First-principles data

With r2SCAN+rVV10, we obtain for a surface O atom (bonded to 2 Al, and to Ga of the adsorbate; accepting an H bond from O; 0.1 Å above the adsorbate-free surface's top heavy atom) beside the adsorbed product of the step O-H* + Ga2Cl6 → O-Ga2Cl5* + HCl on α-Al₂O₃ (0001) (hydroxylated, bridging OH: 15.3 nm⁻²) (coverage 0.73 × 10¹⁴ cm⁻²) (remark: the product may have lower forms) a shortest O–Al bond of 1.79 angstrom, a max. O-Al bond distance of 1.97 angstrom, an O–Ga(ads) bond length of 1.81 angstrom and a d(H···A) of the H-bond accepted from O of 2.28 angstrom.